A neutral Ag-on-Cr antisite defect (Ag_Cr) in Rb2AgCrCl6 in Fm-3m (40-atom supercell) was studied in DFT (PBEsol) (remark: doubtful), where its total spin moment ms of the cell equals 9 μB.
B20 PtAl in P213 was studied in HISS, where its DOS within ~0.4 eV of EF equals 0.186 states/eV per atom.
Within DFT (r2SCAN), a Sc6Sb5Se(010) slab in C2/m (d_slab = 18.3 Å) is found to have a calculated Eg of 0.00 eV.
A neutral Al-on-Sc antisite defect (Al_Sc) in ScTiAl6 in P4/mmm (32-atom supercell, referenced to the pure elements) was studied in optB86b-vdW (remark: doubtful: it includes the strain energy of another functional's geometry), where its energy of formation equals 2.54 eV.
Within DFT (r2SCAN), the neutral Si vacancy (V_Si) (site 2 of 9) in WCo4NiSi9 in R3m (45-atom supercell, referenced to the pure elements) is found to have an energy of formation of 2.46 eV.
Within r2SCAN+D3(BJ), a sheet of Hf2Ta2S3Se5 in Pm (2 layers thick) (remark: doubtful) is found to have a work function of 5.25 eV.
Within HSEsol, a TiTaCo2(110) slab in P4/mmm (d_slab = 4.0 Å) is found to have a calculated Eg of 0.00 eV.
Within PBEsol+DMFT, a (110) film of Co2PtAl3 (slab thickness of about 8 Å, surface indexed in the ordered cell) is found to have a long-time d-shell moment in the paramagnet (maximum over sites) of 0.528 μB, a largest instantaneous d-shell moment m_inst of 1.423 μB and a quasiparticle mass renormalization of 1.673.